Calculated properties

When In6WO12 [No. 148] (window: 50 120) is calculated with r²SCAN, the wavenumber of the most intense infrared band in the 50–120 cm⁻¹ region is 93 cm-1, the maximum IR mode intensity (50–120 cm⁻¹) is 1610 km/mol per formula unit, the ΣI_IR/V (50–120 cm⁻¹) is 7.07 km/mol per Å³, the relative contribution of the most intense infrared peak in the range 50–120 cm⁻¹ to the total intensity of the whole spectrum is 9 % and the maximum phonon frequency ω_max at the Gamma point (no NAC) is 819 cm-1.